Calculated properties

Compound & Space group & Method & Result \\
\hline
HfTi3N2 & C2/m & DFT-r2SCAN & partial DOS of Hf 5d states at EF per eV and Hf atom 0.28; partial DOS of Ti 3d states at EF per eV and Ti atom 1.10; partial DOS of N 2p states at EF per eV and N atom 0.082 \\
InNbRh2 & Fm-3m, no. 225 & DFT-r2SCAN & partial DOS of Rh 4d states at EF per eV and Rh atom 0.96; partial DOS of Nb 4d states at EF per eV and Nb atom 1.32; partial DOS of In 5s states at EF per eV and In atom 0.018; partial DOS of In 5p states at EF per eV and In atom 0.27 \\
NiPaU2S5 & Cmc21 & DFT-r2SCAN & partial DOS of Ni 3d states at EF per eV and Ni atom 0.28; partial DOS of Pa 6d states at EF per eV and Pa atom 0.14; partial DOS of Pa 5f states at EF per eV and Pa atom 0.26; partial DOS of U 6d states at EF per eV and U atom 0.11; partial DOS of U 5f states at EF per eV and U atom 0.68; partial DOS of S 3p states at EF per eV and S atom 0.036 \\
ZnCuF6 & R-3, no. 148 & DFT-r2SCAN & partial DOS of Cu 3d states at EF per eV and Cu atom 0.43; partial DOS of Zn 3d states at EF per eV and Zn atom 0.23; partial DOS of F 2p states at EF per eV and F atom 0.22 \\
TiV2Rh & F-43m & DFT-r2SCAN & partial DOS of Ti 3d states at EF per eV and Ti atom 0.50; partial DOS of V 3d states at EF per eV and V atom 0.66; partial DOS of Rh 4d states at EF per eV and Rh atom 0.27 \\
CuNi2Y2 & Immm, no. 71 & DFT-r2SCAN & partial DOS of Y 4d states at EF per eV and Y atom 0.71; partial DOS of Ni 3d states at EF per eV and Ni atom 0.34; partial DOS of Cu 3d states at EF per eV and Cu atom 0.089 \\
Au6Zn2Ge & C2/m & DFT-r2SCAN & partial DOS of Au 5d states at EF per eV and Au atom 0.078; partial DOS of Zn 3d states at EF per eV and Zn atom 0.005; partial DOS of Ge 4s states at EF per eV and Ge atom 0.074; partial DOS of Ge 4p states at EF per eV and Ge atom 0.46 \\
Cd3Tm & Cmcm, no. 63 & DFT-r2SCAN & partial DOS of Tm 5d states at EF per eV and Tm atom 0.92; partial DOS of Cd 4d states at EF per eV and Cd atom 0.009 \\
Ag2Pt3Ba8 & C2/m, no. 12 & DFT-r2SCAN & partial DOS of Ba 5d states at EF per eV and Ba atom 0.55; partial DOS of Pt 5d states at EF per eV and Pt atom 0.045; partial DOS of Ag 4d states at EF per eV and Ag atom 0.013 \\
GaRh2LaSi & I4mm, no. 107 & DFT-r2SCAN & partial DOS of La 5d states at EF per eV and La atom 0.89; partial DOS of La 4f states at EF per eV and La atom 0.078; partial DOS of Rh 4d states at EF per eV and Rh atom 0.32; partial DOS of Ga 4s states at EF per eV and Ga atom 0.034; partial DOS of Ga 4p states at EF per eV and Ga atom 0.36; partial DOS of Si 3p states at EF per eV and Si atom 0.29 \\
PdNiLa2As2 & P-6m2, no. 187 & DFT-r2SCAN & partial DOS of La 5d states at EF per eV and La atom 0.37; partial DOS of La 4f states at EF per eV and La atom 0.032; partial DOS of Ni 3d states at EF per eV and Ni atom 0.082; partial DOS of Pd 4d states at EF per eV and Pd atom 0.088; partial DOS of As 4s states at EF per eV and As atom 0.002; partial DOS of As 4p states at EF per eV and As atom 0.093 \\
Zr2Ce5O12 & C2/m, no. 12 & r2SCAN+U & partial DOS of Ce 5d states at EF per eV and Ce atom 0.020; partial DOS of Ce 4f states at EF per eV and Ce atom 3.08; partial DOS of Zr 4d states at EF per eV and Zr atom 0.011; partial DOS of O 2p states at EF per eV and O atom 0.031 \\
Au4Mg2Sr3 & C2/m, no. 12 & DFT-r2SCAN & partial DOS of Sr 4d states at EF per eV and Sr atom 0.60; partial DOS of Au 5d states at EF per eV and Au atom 0.044 \\
Ir2Tm5 & C2/c, no. 15 & DFT-r2SCAN & partial DOS of Tm 5d states at EF per eV and Tm atom 0.85; partial DOS of Ir 5d states at EF per eV and Ir atom 0.17 \\
In2Pd9Cr & P4/mmm, no. 123 & DFT-r2SCAN & partial DOS of Cr 3d states at EF per eV and Cr atom 1.08; partial DOS of Pd 4d states at EF per eV and Pd atom 0.76; partial DOS of In 5s states at EF per eV and In atom 0.13; partial DOS of In 5p states at EF per eV and In atom 0.13 \\
ZnAg3Ba2Sb4 & P-4m2, no. 115 & r2SCAN+rVV10 & partial DOS of Ba 5d states at EF per eV and Ba atom 0.11; partial DOS of Ag 4d states at EF per eV and Ag atom 0.035; partial DOS of Zn 3d states at EF per eV and Zn atom 0.002; partial DOS of Sb 5s states at EF per eV and Sb atom 0.023; partial DOS of Sb 5p states at EF per eV and Sb atom 0.23 \\